First-principles data

At the PBEsol level, the band of the antisymmetric Hf-O stretch of OH bonded to Hf (one mode per cell) at the reacting site before the step Hf-O-H* + Hf(NMe2)4 → Hf-O-Hf(NMe2)3* + HNMe2 (earlier: HfCl4 binds at O-H and loses Cl as HCl, then H2O replaces the grafted group's Cl with OH, releasing HCl (three times)) on alpha-cristobalite SiO2 (101) surface carrying 4.9 × 10¹⁴ single silanols/cm² (lateral cell size 1.6 nm²) (remark: such values missed their lab check in r2SCAN+rVV10; less sure, as it couples to atoms that were held) shows a ν̃_harm of 530 cm-1.
According to r2SCAN+rVV10, a gain peak (mostly the symmetric Ge-H stretch of GeH3 bonded to Ge) in the infrared difference spectrum (after less before, reacting groups only, field normal to the surface, 20 cm-1 line width) of the step Ge2H6(g) → GeH3* + GeH3* (at two bonded surface atoms (bare Si and bare Ge)) on otherwise H-covered Si(110) (1.3 nm² cell) (remark: the product may have lower forms) has a ν̃_harm of 2115 cm-1.
According to r2SCAN, a nearest-neighbor N_{i}–B_{Ga} pair in GaN (charge -1, Cs symmetry, local vibrational mode: the 2nd highest of 10, shared by the defect's N and B) has a ν_harm of 900 cm-1, a harmonic vibrational frequency with the defect's ¹¹B replaced by ¹⁰B of 909 cm-1, a localised-mode wavenumber in the harmonic approximation for ¹⁵N rather than ¹⁴N on the defect's N site of 890 cm-1 and a harmonic vibrational wavenumber after ¹⁴N → ¹⁵N isotopic substitution of one N atom 1.48 Å from the defect's N of 892 cm-1.
According to HSE06 at r2SCAN's lattice, a nearest-neighbor Si_{C}–Mg_{Si} pair in 4H-SiC (4H polytype, charge +3, Cs symmetry, local vibrational mode: the highest of 4, mainly a stretch of C-Si, in a phonon gap) (remark: its lab check passed, but had no case like this) has a ν_harm of 701 cm-1.
According to r2SCAN+rVV10, the band of the scissor of CH2 bonded to C and Zn (one mode per cell) at the reacting site before the step ZnEt* → Zn* + Et* (earlier: ZnEt2 dissociates at its bond to Et) on clean Ir(111) (lateral cell size 1.0 nm²) (remark: such values missed their lab check in r2SCAN+rVV10; noisy force constants) has a ν̃_harm of 1435 cm-1.
At the r2SCAN+rVV10 level, the band of the antisymmetric C-H stretch of CH3 bonded to C (4 modes per cell) at the reacting site before the step ZnEt* → Zn* + Et* (earlier: ZnEt2 dissociates at its bond to Et) on clean Ru(0001) (lateral cell size 1.0 nm²) (remark: such values missed their lab check in r2SCAN+rVV10) shows an intensity-weighted mean harmonic frequency of 3045 cm-1, a Morse estimate of the anharmonic vibrational wave number of 2912 cm-1 and a harmonic frequency with H replaced by D of 2253 cm-1.
At the rev-vdW-DF2 level, the band of the N-H stretch of hydrogen-bonded NH2 bonded to Hf and Si (one mode per cell) at the reacting site after the step N-HfCl2(NH2)* + NH3 → N-HfCl(NH2)2* + HCl (earlier: HfCl4 binds at N-H and loses Cl as HCl, then NH3 replaces the grafted group's Cl with NH2, releasing HCl) on β-Si3N4(0001) with 6.0 NH2 and 6.0 NH per nm² (1.5 nm² cell) (remark: such values missed their lab check in r2SCAN+rVV10; the product may have lower forms) shows a ν̃_harm of 3049 cm-1.
According to PBEsol, the band of the rock of CH2 bonded to C and three Mo (one mode per cell) at the reacting site after the step ZnEt2 → ZnEt* + Et* on clean Mo(110) (lateral cell size 1.1 nm²) (remark: such values missed their lab check in r2SCAN+rVV10; the product may have lower forms) has a ν̃_harm of 648 cm-1.